Simulation summary

At the HSE06 level, Be on Si's site next to Sc on Si's site in 4H-SiC (P63mc) (remark: Be_Si–Sc_Si(+1) can rearrange into a lower defect; Be_Si–Sc_Si can rearrange into a lower defect) shows a net spin moment (charge +1) of 0 μB.
According to r2SCAN+rVV10, a random alloy of WS1.778Se0.222 (P63/mmc) has a formation energy of -0.88 eV per atom.
At the r2SCAN level, a (001)-oriented Ni7 Pt1 Si8 surface (P-1, #2) (outermost layer Ni3PtSi4, subsurface Ni4Si4) shows a surface energy of 1.89 J/m².
At the r2SCAN level, a random alloy of Ba0.969Ru0.031O (Fm-3m) shows a volume of 21.0 Å³ per atom.
According to r2SCAN+U, a (11-20)-oriented 2H-AgCoO2 surface (P63/mmc, #194) (outermost layer AgCoO2, subsurface AgCoO2) has a theoretical gap at face of 1.20 eV.
At the r2SCAN level, a (201)-oriented tetragonal AgTaO3 surface (outermost layer half a layer of AgO, subsurface O) shows a surface energy of 1.00 J/m².
At the r2SCAN level, a neutral strontium vacancy in Nb2 O4 Sr1 (Pbcm, #57) (Sr-rich conditions) shows a unrelaxed formation energy of 4.20 eV and a change of net moment of 0.0 μB.
According to r2SCAN, a (102)-oriented Bi2 Cu2 O2 S1 Te1 surface (P4mm, #99) (outermost layer O, subsurface Cu and Te, from the bulk band edges) has an electron affinity of 4.14 eV.
At the r2SCAN level, C on O's site next to C on O's site in alpha-quartz SiO2 (P3221) (remark: C_O–C_O(-2) has rearranged away from the named sites) shows a binding energy (positive if they attract) (C_O(-1) + C_O(-1) → C_O–C_O(-2)) of 1.43 eV.
According to r2SCAN+rVV10, a random alloy of GaSb0.756P0.244 (F-43m) has a mixing energy of 37.6 meV/atom, an interaction parameter of 0.407 eV per shared site, a density of 5.37 g/cm³ and a volume above Vegard's law of -0.2 %.
According to r2SCAN+U, a (010)-oriented Ba1 Ca1 F7 Fe1 surface (P2/c, #13) (outermost layer half a layer of F, subsurface 2 F) has an outer atoms move out from slab middle (F) of -0.10 Å.
At the r2SCAN level, Si at infinite dilution in Au1 N1 Sr2 (Cmcm, #63) (remark: it replaces Sr; with a chemical potential of -0.72 eV for the replaced atom) shows a heat of solution from its element of -2.79 eV.
At the HSE06 level, silicon replacing aluminum neighboring a nitrogen vacancy in wurtzite AlN (remark: Si_Al–v_N(-4) may not be converged) shows a transition level above valence band (-3/-4) of 5.50 eV and a transition level below conduction band (-3/-4) of 0.10 eV.
According to HSE06, a (10-1)-oriented NaH2AsO4·H2O surface (P21/m, #11) (outermost layer O, subsurface H and H, from the bulk band edges) has an ionization potential of 9.01 eV.
According to HSE06, a random alloy of AgAl0.375Ga0.625Se2 (I-42d) has a theoretical band gap of 1.70 eV.
According to r2SCAN+rVV10 with HSE06 band edges, nitrogen replacing sulfur in Ag2 In2 S1 Te3 (C2, #5) (under the most favorable growth conditions for the defect) has a formation energy with Fermi level in mid gap of 2.94 eV.